Simulation summary

Ti₄CuC₂ (Cmcm, #63) | r2SCAN | enthalpy of formation: -0.64 eV per atom